| Compound | Space group | System | Functional | Remark | Highest optical phonon frequency at Γ [cm⁻¹] |
|---|---|---|---|---|---|
| δ-AuSn | - | (0001)-plane biaxial strain: +2.4% | WC | without LO-TO splitting | 172 |
| F3O4SbSn3 | R3, No. 146 | - | PBEsol | without LO-TO splitting | 730 |
| Ga4NP3 | Pmm2, No. 25 | - | r²SCAN | without LO-TO splitting | 557 |
| Ba2O5Tl2 | Ima2, No. 46 | - | r²SCAN | without LO-TO splitting | 580 |
| AlNOZn | Pca21, No. 29 | - | SevenNet-l3i5 (machine-learned potential) | without LO-TO splitting | 749 |
| Al6BaCu | P4/mmm, No. 123 | - | PET-OMAD-S (machine-learned potential) | without LO-TO splitting | 378 |
| Al3Cu2 | P-3m1, No. 164 | -1% uniaxial strain parallel to [11-20] | HSE06 | without LO-TO splitting | 348 |
| Ga2Ni2Pb | P-3m1, No. 164 | - | PBEsol | without LO-TO splitting | 262 |
| CaN2Si | I-42d, No. 122 | - | r²SCAN | without LO-TO splitting | 927 |
| AlGa3Se6 | P1, No. 1 | - | PBEsol | without LO-TO splitting | 393 |
| Bi2CaO6 | P-31m, No. 162 | (0001)-plane biaxial strain: -1% | MACE-MPA-0 (machine-learned potential) | without LO-TO splitting | 572 |
| O2RbTl | R-3m, No. 166 | - | PBEsol | without LO-TO splitting | 411 |